Calculated properties

r2SCAN run on YBa3Sb3 in C2/c, #15, Rb on the Ba site (Rb_{Ba}) (4-fold site), 1 in 12 finished: lattice constant a = 10.69 Å, lattice constant b = 13.71 Å, lattice constant c = 8.637 Å, mean distance from the doped site to its 4 nearest neighbours = 3.636 Å, change in volume per atom = 0.180 %
PBEsol run on SnNi5 in R32, #155 finished: lattice constant a = 4.412 Å, lattice constant c = 12.55 Å